Simulation summary

LaLuCu2O2Se2 (P4mm), +1% biaxial strain in the (100) plane
functional: r²SCANh
calculated E_g^dir: 2.064 eV

Ca₂WS₅ (C2)
functional: HSE
calculated E_g^dir: 1.805 eV